When PdTe$_8$V$_4$ in R$\bar{3}$m, no. 166 is calculated with r2SCAN+rVV10, the minimum V–Te interatomic distance is 2.73 angstrom and the minimum Pd–Te interatomic distance is 2.76 angstrom. We ran r2SCAN on F$_3$Rb in P2$_1$2$_1$2$_1$, no. 19 and found that its minimum F–F interatomic distance is 1.69 angstrom and its minimum Rb–F interatomic distance is 2.83 angstrom. When LuTiO3 in Cc is calculated with r2SCAN+U, the minimum Ti–O interatomic distance is 1.93 angstrom and the minimum Lu–O interatomic distance is 2.19 angstrom. When Cs2PdI2Cl2 in Cmmm is calculated with r2SCAN+rVV10, the minimum Pd–Cl interatomic distance is 2.32 angstrom, the minimum Pd–I interatomic distance is 2.65 angstrom and the minimum Cs–Cl interatomic distance is 3.46 angstrom. We ran r2SCAN on AuBaGa$_2$Sn in I4mm, no. 107 and found that its minimum Au–Ga interatomic distance is 2.63 angstrom, its minimum Au–Sn interatomic distance is 2.80 angstrom and its minimum Ba–Ga interatomic distance is 3.56 angstrom. When triclinic Tb6NiBr10 in P-1 is calculated with r2SCAN+rVV10, the minimum Tb–Ni interatomic distance is 2.60 angstrom and the minimum Tb–Br interatomic distance is 2.80 angstrom. We ran r2SCAN on Ag$_2$CuSe$_4$Si in I$\bar{4}$, no. 82 and found that its minimum Si–Se interatomic distance is 2.29 angstrom, its minimum Cu–Se interatomic distance is 2.39 angstrom and its minimum Ag–Se interatomic distance is 2.61 angstrom. We ran r2SCAN on InMg$_2$Sc in Cmcm, no. 63 and found that its minimum Mg–Mg interatomic distance is 3.03 angstrom and its minimum Sc–In interatomic distance is 3.05 angstrom. We ran r2SCAN on Cu$_2$F$_6$NaRb in P4/mmm, no. 123 and found that its minimum Cu–F interatomic distance is 1.95 angstrom, its minimum Na–F interatomic distance is 2.74 angstrom and its minimum Rb–F interatomic distance is 2.83 angstrom. When Ir$_6$La$_{12}$Sn in Im$\bar{3}$, no. 204 is calculated with r2SCAN, the minimum La–Ir interatomic distance is 2.73 angstrom and the minimum La–Sn interatomic distance is 3.79 angstrom. We ran r2SCAN on AlB$_2$BiO$_6$ in C2, no. 5 and found that its minimum B–O interatomic distance is 1.34 angstrom, its minimum Al–O interatomic distance is 1.72 angstrom and its minimum Bi–O interatomic distance is 2.11 angstrom. We ran r2SCAN on Ca$_3$CuZn$_3$ in C2/m, no. 12 and found that its minimum Cu–Zn interatomic distance is 2.50 angstrom, its minimum Zn–Zn interatomic distance is 2.55 angstrom and its minimum Ca–Zn interatomic distance is 3.04 angstrom. We ran r2SCAN on MnSi$_2$ (manganese disilicide) in I4/mmm, no. 139 and found that its minimum Si–Si interatomic distance is 2.37 angstrom and its minimum Mn–Si interatomic distance is 2.46 angstrom. When Cs$_3$InO$_3$ in P2$_1$/c, no. 14 is calculated with r2SCAN+rVV10, the minimum In–O interatomic distance is 2.04 angstrom and the minimum Cs–O interatomic distance is 2.86 angstrom. When CoGa$_5$Ir$_6$ in Immm, no. 71 is calculated with r2SCAN, the minimum Ir–Ga interatomic distance is 2.56 angstrom and the minimum Co–Ir interatomic distance is 2.62 angstrom. When Sr2AgAu6Si in C2/m is calculated with r2SCAN, the minimum Au–Si interatomic distance is 2.47 angstrom, the minimum Ag–Au interatomic distance is 2.74 angstrom and the minimum Sr–Au interatomic distance is 3.23 angstrom. We ran r2SCAN+rVV10 on S$_2$Se$_4$Ta$_2$V in R3m, no. 160 and found that its minimum V–S interatomic distance is 2.42 angstrom and its minimum Ta–Se interatomic distance is 2.58 angstrom. We ran r2SCAN on Ti7Nb3Ga3Sb3 in P-62m and found that its minimum Ti–Ti interatomic distance is 2.52 angstrom, its minimum Nb–Ga interatomic distance is 2.68 angstrom and its minimum Ti–Sb interatomic distance is 2.75 angstrom. When Mg$_2$Na$_2$O$_6$W in C2/m, no. 12 is calculated with r2SCAN, the minimum W–O interatomic distance is 1.93 angstrom, the minimum Mg–O interatomic distance is 2.07 angstrom and the minimum Na–O interatomic distance is 2.39 angstrom. We ran r2SCAN+rVV10 on C$_{12}$H$_{20}$N$_2$O$_2$S in P2$_1$, no. 4 and found that its minimum H–N interatomic distance is 1.02 angstrom, its minimum C–H interatomic distance is 1.09 angstrom, its minimum C–N interatomic distance is 1.18 angstrom, its minimum C–O interatomic distance is 1.23 angstrom and its minimum C–S interatomic distance is 1.59 angstrom. We ran r2SCAN on Nb2MnRu in Fm-3m and found that its minimum Nb–Mn interatomic distance is 2.70 angstrom and its minimum Nb–Ru interatomic distance is 2.70 angstrom. When MoO$_6$Sr$_2$V in Fmm2, no. 42 is calculated with r2SCAN+U, the minimum V–O interatomic distance is 1.88 angstrom, the minimum Mo–O interatomic distance is 1.90 angstrom and the minimum Sr–O interatomic distance is 2.68 angstrom. We ran r2SCAN on GaNb$_5$Sb$_2$ in I4/mcm, no. 140 and found that its minimum Ga–Ga interatomic distance is 2.61 angstrom, its minimum Nb–Nb interatomic distance is 2.61 angstrom, its minimum Nb–Ga interatomic distance is 2.78 angstrom and its minimum Nb–Sb interatomic distance is 2.80 angstrom. When Al$_2$SSe$_2$ in Imm2, no. 44 is calculated with r2SCAN+rVV10, the minimum Al–S interatomic distance is 2.18 angstrom and the minimum Al–Se interatomic distance is 2.42 angstrom.